At the PBEsol (partly with r²SCAN force constants) + T-matrix and Boltzmann transport level, interstitial Pt in 3C-SiC (space group F-43m) (charge +2, no free-carrier scattering, 1e20 defects/cm³, 300 K, relaxation-time approximation) (remark: the same calculation in r2SCAN missed its lab check on dopants that give free carriers; the defect's scattering is probably a little low; may not be converged in the phonon mesh; from a small supercell, whose images affect the defect strongly) shows a phonon frequency (below which 50% of the heat is carried) of 5.3 THz and a phonon mean free path (below which 50% of the heat is carried) of 82 nm.
According to HSE06 (partly with r²SCAN force constants) + T-matrix and Boltzmann transport, a vacancy on Zn's site in ZnTe (space group F-43m) (charge -2, no free-carrier scattering, 1e20 defects/cm³, 300 K, relaxation-time approximation) (remark: the same calculation in r2SCAN missed its lab check on dopants that give free carriers; the defect's scattering is probably a little low; a lower structure may have been missed; this charge state may not be the stable one) has a phonon frequency (below which 50% of the heat is carried) of 0.88 THz and a phonon mean free path (below which 50% of the heat is carried) of 260 nm.
At the r²SCAN + T-matrix and Boltzmann transport level, Sb substituting for Be in wurtzite beryllia (BTE-RTA, T = 300 K, q = +3, n_def = 1e20 cm⁻³, carrier-phonon scattering not included) (remark: this method missed its lab check on dopants that give free carriers; the defect's scattering is probably a little low; its structure depends on the supercell's size) shows a phonon frequency (below which 50% of the heat is carried) of 10 THz and a phonon mean free path (below which 50% of the heat is carried) of 27 nm.
According to PBEsol (partly with r²SCAN force constants) + T-matrix and Boltzmann transport, Ni substituting for Ga in corundum-type gallia (within the relaxation time approximation at 300 K, 1 × 10^20 defects per cm^3, each with charge -1 and 2 unpaired electrons, no scattering by free carriers) (remark: the same calculation in r2SCAN missed its lab check on dopants that give free carriers; the defect's scattering is probably a little low; leaves out scattering by the defect's spin or reorientation) has a phonon frequency (below which 50% of the heat is carried) of 2.5 THz and a phonon mean free path (below which 50% of the heat is carried) of 67 nm.
According to HSE06 (partly with r²SCAN force constants) + T-matrix and Boltzmann transport, Ni substituting for Hf in monoclinic hafnium dioxide (space group P2_1/c) (within the relaxation time approximation at 300 K, 1 × 10^20 defects per cm^3, each with charge -2 and 2 unpaired electrons, no scattering by free carriers) (remark: the same calculation in r2SCAN missed its lab check on dopants that give free carriers; the defect's scattering is probably a little low; leaves out scattering by the defect's spin or reorientation; the host's anharmonic force constants fit less well than usual) has a phonon frequency (below which 50% of the heat is carried) of 2.2 THz and a phonon mean free path (below which 50% of the heat is carried) of 39 nm.
According to HSE06 (partly with r²SCAN force constants) + T-matrix and Boltzmann transport, B in an interstitial position in ZnInGaO4 (IGZO) (space group R3m) (ordered model, q = +3, n_def = 1×10²⁰ cm⁻³, T = 300 K, BTE-RTA without phonon-carrier scattering) (remark: the same calculation in r2SCAN missed its lab check on dopants that give free carriers; the defect's scattering is probably a little low; the real, disordered material conducts heat much less well) has a phonon frequency (below which 50% of the heat is carried) of 1.2 THz and a phonon mean free path (below which 50% of the heat is carried) of 290 nm.
According to r²SCAN + T-matrix and Boltzmann transport, C substituting for O in sapphire (aluminium oxide) (RTA at 300 K, 1×10^20 uncharged defects per cm³, each with 2 unpaired electrons) (remark: this method missed its lab check; leaves out scattering by the defect's spin or reorientation) has a phonon frequency (below which 50% of the heat is carried) of 4.7 THz and a phonon mean free path (below which 50% of the heat is carried) of 55 nm.
At the r²SCAN + T-matrix and Boltzmann transport level, substitutional Ca in diamond (carbon) (charge state 0, defect concentration 1×10²⁰ cm⁻³, T = 300 K, within the RTA) (remark: this method missed its lab check; rough, as its electronic state depends on the k-points; sensitive to a small gap between the defect's levels) shows a phonon frequency (below which 50% of the heat is carried) of 4.7 THz and a phonon mean free path (below which 50% of the heat is carried) of 1300 nm.
At the r²SCAN + T-matrix and Boltzmann transport level, interstitial Si in wurtzite GaN (space group P63mc) (charge +2, no free-carrier scattering, 1e20 defects/cm³, 300 K, relaxation-time approximation) (remark: this method missed its lab check on dopants that give free carriers; the defect's scattering is probably a little low; its structure depends on the supercell's size) shows a phonon frequency (below which 50% of the heat is carried) of 1.8 THz and a phonon mean free path (below which 50% of the heat is carried) of 1300 nm.
According to PBEsol (partly with r²SCAN force constants) + T-matrix and Boltzmann transport, Pt in an interstitial position in zinc-blende GeSi (space group F-43m) (BTE-RTA at 300 K, ordered configuration, neutral defect density 1 × 10^20 cm^-3) (remark: the same calculation in r2SCAN missed its lab check; may not be converged in the phonon mesh; from a small supercell, whose images affect the defect strongly; the real, disordered material conducts heat much less well; rough, as an atom is too loosely held to be harmonic) has a phonon frequency (below which 50% of the heat is carried) of 1.2 THz and a phonon mean free path (below which 50% of the heat is carried) of 390 nm.
At the PBEsol (partly with r²SCAN force constants) + T-matrix and Boltzmann transport level, substitutional Na in Ge (germanium) (BTE-RTA, T = 300 K, n_def = 1 × 10^20 cm^-3, charge q = -3, Na relaxed into a vacancy–Na_i-like complex, phonon–electron scattering omitted) (remark: the same calculation in r2SCAN missed its lab check on dopants that give free carriers; from a small supercell, whose images affect the defect strongly; the host's gap nearly or wholly closes in this functional; rough, as an atom is too loosely held to be harmonic; sensitive to a small gap between the defect's levels) shows a phonon frequency (below which 50% of the heat is carried) of 0.75 THz and a phonon mean free path (below which 50% of the heat is carried) of 870 nm.
According to r²SCAN + T-matrix and Boltzmann transport, As on O's site in rutile SnO2 (space group P42/mnm) (charge +5, As relaxed off the site, like an interstitial beside a vacancy, no free-carrier scattering, 1e20 defects/cm³, 300 K, relaxation-time approximation) (remark: this method missed its lab check on dopants that give free carriers; the defect's scattering is probably a little low; its structure depends on the supercell's size) has a phonon frequency (below which 50% of the heat is carried) of 1.8 THz and a phonon mean free path (below which 50% of the heat is carried) of 63 nm.